DFT results

AMSET without the carriers' screening of phonons (r2SCAN's bands fitted to HSE06's, with spin-orbit coupling) run on Cu2BeGeTe4 [I-4] finished: mobility with 10¹⁹ holes per cm³ at 600 K by AMSET = 148 cm²/(V s)